[WC] lutetium silver telluride (LuAgTe₂) (P-42₁m, no. 113), (100) facet, t_film = 6.9 Å: calculated band gap = 1.57 eV
[HISS] Mn₂FeSn intermetallic (F-43m, no. 216): calculated band gap = 0.00 eV
[HSE06] RhNiCu₄ intermetallic (P4/mmm, no. 123): calculated band gap = 0.00 eV
[HISS] strontium silver telluride (SrAg₂Te₂) (P-3m1, no. 164): calculated band gap = 2.11 eV
[HSE06] MoRu7 (P-6m2), (11-20) surface, 5.4 Å film: calculated band gap = 0.00 eV
[HSE06] hafnium metal (Hf) (Im-3m, no. 229): calculated band gap = 0.00 eV [experiment: Hf (phase not stated): band gap = 0 eV (a metal, no gap)]
[r²SCAN] calcium tantalum germanide (CaTaGe) (P4/nmm, no. 129), (101) facet, t_film = 10.8 Å: calculated band gap = 0.00 eV
[HISS] (010)-oriented Cd₃Se₂Te₃Zn₂ surface (Imm2, no. 44), t_film = 8.7 Å: calculated band gap = 2.30 eV
[LDA] Au6In2Sn (C2/m): calculated band gap = 0.00 eV
[r2SCAN+rVV10] CaF2 (Fm-3m), (311) surface, 8.2 Å film: calculated band gap = 6.22 eV [experiment: bulk CaF2 (Fm-3m): band gap = 12.2 eV]
[HISS] Ag₃Al intermetallic (P-6m2, no. 187), (11-20) facet, t_film = 8.7 Å: calculated band gap = 0.00 eV
[PBEsol] TaMo₁₀ intermetallic (C2/m, no. 12), (100) facet, t_film = 11.2 Å: calculated band gap = 0.00 eV
[HSE03] S₃SeZr₂ (C2/m, no. 12): calculated band gap = 1.21 eV
[HSE06] Hf4NbC5 (I4/m): calculated band gap = 0.00 eV
[r²SCAN] Sr2Ca2Zn3 (R-3m), (0001) surface, 8.8 Å film: calculated band gap = 0.00 eV
[HISS] Hf4O (Fdd2): calculated band gap = 0.00 eV